Computed values

r2SCAN run on In5PdCa (#123) finished: mean Bader charge (Ca) = 1.29 e, mean Bader charge (Pd) = -0.89 e, mean Bader charge (In) = -0.08 e
r2SCAN run on In2Pt2Ca3 (#57) finished: nearest neighbours (Pt–In) = 2.71 Å, nearest neighbours (Ca–Pt) = 3.02 Å, nearest neighbours (Ca–In) = 3.20 Å